First-principles data

Hf2Ti2Ge3 in C2/m | WC (remark: doubtful: it includes the strain energy of another functional's geometry) | formation energy: -0.52 eV/atom
SmTi2AlN in P4/mmm | PBEsol | net magnetic moment: 1.23 μB/atom
GeSi6C in Amm2, +1.5% uniaxial strain along [001] | rSCAN | density of states within about 0.2 eV of the Fermi level: 0.058 states/eV per atom
Na2LaYSe4 in P2/m | PBEsol | volume: 26.3 Å³/atom
Ti3GeO in Pm-3m, on the lattice of Ti3PbO | HSE06 (remark: doubtful) | shear modulus (Hill average): 73.73 GPa | Young's modulus (Hill average): 123.9 GPa | elastic constant C11: 148.8 GPa | elastic constant C12: -27.43 GPa | elastic constant C44: 65.43 GPa | Poisson's ratio (Hill average): -0.160
MgAt2 in I-42d | HSE06 | calculated smallest direct gap: 3.547 eV | hole mass (harmonic mean over directions): 0.822 m_e | shear modulus (Hill average): 3.02 GPa | Young's modulus (Hill average): 7.44 GPa | elastic constant C11: 7.82 GPa | elastic constant C12: 0.70 GPa
Ti2CdI4 in C2/m | r2SCAN | lattice constant a: 19.97 Å | lattice constant b: 3.735 Å | lattice constant c: 6.679 Å | density: 4.773 g/cm³ | mean distance to the nearest neighbour: 2.930 Å | β of the conventional cell: 91.43 °
Pb2Zn3S2Se3 in Imm2 | PBEsol (remark: without LO-TO splitting) | highest zone-center phonon frequency: 288 cm-1
Ga5N2PSb2 in R3m, on the lattice of Ga5N2PAs2 | SOGGA | density of states within about 0.2 eV of the Fermi level: 0.175 states/eV per atom
Ba3Au2Zn2P4 in P-3m1, at 8 GPa | LDA | density of states within about 0.4 eV of the Fermi level: 0.163 states/eV per atom
MnB4 in Immm, -1.2% biaxial strain in the (100) plane | PBEsol+DMFT | largest lasting moment of a d shell in the paramagnet: 0.448 μB | largest instantaneous moment of a d shell: 1.787 μB | mass enhancement of the quasiparticles: 2.014
ordered Ga0.875Al0.125Te0.375Se0.625 in P3m1, +0.75% biaxial strain in the (0001) plane | rev-vdW-DF2 | energy relative to the unstrained cell: 0.787 meV/atom | mean in-plane stress, positive in tension: 0.695 GPa